Crystal	Space group	System	Functional	Remark	Result	measured
MgGa2SnN4	I-42m	-	vdW-DF-cx	doubtful: it includes the strain energy of another functional's geometry	formation energy -0.62 eV per atom	-
hexagonal InP	P6₃/mmc, no. 194	pressure: 2 GPa	HSE12s	-	calculated band gap 0.00 eV	InP (phase not stated): band gap = 1.35 eV (p-type layer)
orthorhombic ordered Ba₀.₅Ca₂.₅SiO	Imm2, no. 44	-	HLE16	-	mean electron effective mass 0.29 electron masses	-
tetragonal CrPt₂Pd	P4/mmm, no. 123	-	r²SCAN	-	lattice constant a 3.893 Å; lattice constant c 3.887 Å; density 15.46 g/cm³; mean distance to the nearest neighbour 2.751 Å; mean distance from Pd to its 12 nearest neighbours 2.752 Å	-
orthorhombic ordered SrSe₀.₂₅S₀.₇₅	Cmmm, no. 65	-	LDA+SOC	-	transverse speed of sound in a polycrystal 2.934 km/s; elastic Debye temperature 325.0 K	-
tetragonal MgBeGe₂P₄	I4̄, no. 82	-1% equibiaxial strain in (110)	GGA-PBEsol	-	lowest optical phonon at the zone centre (negative if imaginary) 105.8 cm⁻¹	-
orthorhombic ordered Hf₀.₅Ti₀.₅GaSb	Imma, no. 74	-	DFT-LDA	-	calculated band gap 0.00 eV	-
In5P2Sb3	I-4m2	-	PET-OMat-S+D3(BJ) (machine-learned potential)	-	elastic constant C44 29.73 GPa; Poisson's ratio (Hill average) 0.297; Vickers hardness (empirical estimate) 3.461 GPa; longitudinal speed of sound in a polycrystal 3.853 km/s; transverse speed of sound in a polycrystal 2.069 km/s; elastic Debye temperature 218.8 K	-
NiTeSe	P3m1	on the lattice of PdTeSe	r²SCAN	-	resistivity at 300 K 39.9 μΩ cm	-
orthorhombic PbMgSnTe₃	Imm2, no. 44	-	mBEEF	-	volume 30.9 Å³ per atom	-
rhombohedral Mg₂IrCu₃	R3̄m, no. 166	-	GGA-PBEsol	-	lowest optical phonon at the zone centre (negative if imaginary) 80.94 cm⁻¹; resistivity from phonons at 300 K (in the basal plane) 12.14 μΩ cm; resistivity from phonons at 300 K (along c) 16.59 μΩ cm; electron-phonon coupling constant λ 0.246; electrons' mean free path at 300 K 9.750 nm	-
tetragonal ordered Cs₀.₅Na₀.₅MgSb	P4mm, no. 99	-	GGA-PBEsol	-	elastic constant C13 10.68 GPa; elastic constant C33 22.28 GPa; elastic constant C44 4.24 GPa; Poisson's ratio (Hill average) 0.288; longitudinal speed of sound in a polycrystal 2.887 km/s; transverse speed of sound in a polycrystal 1.575 km/s	-
hexagonal ScS	P6₃/mmc, no. 194	-	optB88-vdW	-	lowest optical phonon at the zone centre (negative if imaginary) 205.1 cm⁻¹	-
orthorhombic Ni₃S	Cmcm, no. 63	-	HSE	-	volume 11.7 Å³ per atom	-
α-MoB₂	P6/mmm, no. 191	-	rev-vdW-DF2+SOC	-	density of states within about 0.2 eV of the Fermi level 0.493 states/eV per atom	-
orthorhombic TiV₂Si₆	C222, no. 21	-	BEEF-vdW	-	calculated band gap 0.00 eV	-
monoclinic Na₂In₂OSe₃	C2, no. 5	-	HISS	-	bulk modulus 34 GPa	-
monoclinic CuCdGaS₃	Cm, no. 8	-	DFT-LDA	doubtful	hole mass (harmonic mean over directions) 0.286 m_e	-
orthorhombic Y₂NiSi	Amm2, no. 38	in the unit cell of Y₂IrSi	HSE	-	calculated band gap 0.00 eV	-
tetragonal HfCu₂Zn	P4/mmm, no. 123	-	r2SCAN+SOC	-	volume 15.0 Å³ per atom	-
tetragonal AgIn₃As₂Se₂	P4̄m2, no. 115	-	DFT-LDA	-	lowest optical phonon at the zone centre (negative if imaginary) 30.61 cm⁻¹	-
rhombohedral NiY₂GeO₆	R3̄, no. 148	-	PBEsol+SOC	-	largest spin moment on one atom 1.532 μB; largest orbital moment on one atom, in size 0.141 μB	-
orthorhombic Rh₅Zn	Cmmm, no. 65	-	r²SCAN	-	lowest optical phonon at the zone centre (negative if imaginary) 134.2 cm⁻¹	-
monoclinic Ca₃La₃AlGa₂Si₃	C2, no. 5	-	WC	-	density of states within about 0.4 eV of the Fermi level 0.576 states/eV per atom	-
rhombohedral NaScBi₂O₆	R3, no. 146	+3% equibiaxial strain in (0001)	GGA-PBEsol	doubtful	mean electronic relative permittivity 7.618; long-wavelength refractive index (mean over directions) 2.760	-
monoclinic SrWO₄	P2/c, no. 13	-	GGA-PBEsol	-	shear modulus (Hill average) 38.46 GPa; Young's modulus (Hill average) 100.6 GPa; Poisson's ratio (Hill average) 0.308; longitudinal speed of sound in a polycrystal 4.531 km/s; transverse speed of sound in a polycrystal 2.387 km/s	-
trigonal ordered Mg₀.₂₅Cd₀.₅Hg₀.₂₅Se	P3m1, no. 156	-	r²SCAN	-	hole mass (harmonic mean over directions) 0.230 m_e	-
orthorhombic Rh₂InSn₃	Fmm2, no. 42	-	BEEF-vdW	-	calculated band gap 0.00 eV	-
rhombohedral GeP	R3̄m, no. 166	-	rev-vdW-DF2	-	density 3.963 g/cm³; mean distance to the nearest neighbour 2.364 Å; lattice constant a 3.653 Å; lattice constant c 22.54 Å; shortest distance from Ge to another atom 2.364 Å	GeP (tetragonal high-pressure phase (distorted NaCl), quenched, I4mm): density = 4.9 g/cm³ (X-ray density)
Ba3Y4O9	R3	-	GGA-PBEsol	-	formation energy -3.28 eV per atom	-
tetragonal HfPtAg	I4mm, no. 107	-	GGA-PBEsol	-	volume 17.3 Å³ per atom	-
tetragonal CoPdCu₂N	P4/mmm, no. 123	-1.5% equibiaxial strain in (001)	PET-OMat-S (machine-learned potential)	without LO-TO splitting	highest zone-center phonon frequency 617 cm⁻¹	-